compound; case; functional; remark; initial-state ΔBE(O 1s) vs. the O mean in the defect-free film [eV]; initial-state ΔBE(O 1s) vs. the same atom without the defect [eV]
a-InGaZnO4 at a low density of 4.75 g/cm³; "O atom (bonded to 2 In and 1 Ga; to 3 In and 1 Ga without the defect; 3.29 Å from the defect) at an O vacancy holding two H (charge +2; as one H on metal and a hydroxyl; the missing O was bonded to 2 In and 1 Ga; nearest metals Ga at 1.7 Å, In at 2.0 Å, In at 2.4 Å, Ga at 3.3 Å and Zn at 3.8 Å)"; r2SCAN; "not checked against measurements; a learned potential made the glass; without the cell's charged background, about 0.2 eV higher per unit of positive charge; with the core hole its sign may differ"; 0.38; -0.03